| Crystal | System | Theory | Remark | Minimum segregation energy over all sites, relative to a substitutional site in bulk CoSi2 (negative if bound) [eV] |
|---|---|---|---|---|
| Mn substituting for Co at the Σ11 (113)[1-10] symmetric tilt grain boundary in fluorite CoSi2 | one solute atom per 0.94 nm² | r²SCAN | not checked against measurements; the solute relaxes over 1 Å off that site | -1.11 |